## GaSb₃SnZn in Imm2, No. 44
LDA results
formation energy: 0.03 eV/atom

## C₂SiTa in P3m1, No. 156
TPSS results
remark: doubtful: it includes the strain energy of another functional's geometry
formation energy: 0.01 eV/atom

## Ca₂O₆PbTa in R3, No. 146
r²SCAN results
formation energy: -2.72 eV/atom

## GaPt₂Sc in Cmcm, No. 63
MACE-MPA-0 (machine-learned potential) results
formation energy: -1.04 eV/atom

## K2PdBr6 in R-3
BEEF-vdW results
formation energy: -1.15 eV/atom

## Co₂MnPd₈ in C2/m, No. 12
MACE-MPA-0 (machine-learned potential) results
formation energy: -0.06 eV/atom

## In₄Ni in Im3̄m, No. 229
GGA-PBEsol results
formation energy: -0.03 eV/atom

## rhenium oxide tetrafluoride in C2/c, No. 15
r²SCAN results
remark: doubtful: it includes the strain energy of another functional's geometry
formation energy: -2.26 eV/atom